Calculated properties

crystal & case & functional & remark & log10 of the forward rate constant in s⁻¹ (200 °C) & log10 of the forward rate constant in s⁻¹ (300 °C) & log10 of the forward rate constant in s⁻¹ (400 °C) \\
\hline
reaction MoCp(CO)2(NO)* → Mo(CO)2(NO)* + (Cp)* on Mo(110) precovered with 11.4 H per nm² & 1.75 nm² cell & harmonic transition-state theory on RPBE//rev-vdW-DF2 & an adsorbed state may be short-lived; DFT didn't follow the whole path; may be too fast, as any rise to the separated fragments isn't counted & -33.2 & -25.0 & -19.3 \\